tetragonal Ba$_{2}$CuWO$_{6}$ (barium copper tungsten oxide) (space group I4/mmm, No. 139) / r2SCAN / highest spin moment of any atom 0.711 μ_B
Cs4RuO4 (space group C2/m), (010) surface, 6.6 Å film / HISS / computed band gap E$_{g}$ 1.7 eV
orthorhombic Fe$_{5}$Ni$_{6}$Cu intermetallic (space group Cmmm, No. 65) / PBEsol / length of lattice vector a 3.502 Å / length of lattice vector b 10.54 Å / lattice constant c 7.013 Å / density ρ 8.914 g cm⁻³ / avg. NN distance r$_{NN}$ 2.469 Å / minimum atomic pair distance r$_{min}$ 2.463 Å
hexagonal Y$_{6}$RuSb$_{2}$ (yttrium ruthenium antimonide) (space group P-62m, No. 189), (10-10) facet, 21.1 Å film / PBEsol / D(E) averaged from about 0.2 eV below to about 0.2 eV above E$_{F}$ 1.012 states/eV per atom